When orthorhombic La4Ga6O15 (Ima2) is calculated with r²SCAN, the magnetic moment per atom is 0.0 μ_B/atom.